Computed values

Crystal  Space group  Functional  Bulk modulus [GPa]
Sc$_{3}$RhGa$_{3}$Sn$_{2}$  P-62m  r2SCAN meta-GGA  89